Computed values

crystal & symmetry & theory & result \\
\hline
Ho2CuB4O10 & P21/c, monoclinic & DFT (r2SCAN) & net non-4f magnetic moment 1 μB per formula unit; magnetic polarization J with 4f moments omitted 0.076 T \\
Sc2RhSi3 & P63/mmc & DFT (r2SCAN) & principal EFG component V$_{zz}$ at the Rh site 4.80 ×10²¹ V/m²; electric field gradient asymmetry η at the rhodium nucleus 0.00; principal EFG component V$_{zz}$ at the Si site -2.28 ×10²¹ V/m²; electric field gradient asymmetry η at the silicon nucleus 0.17 \\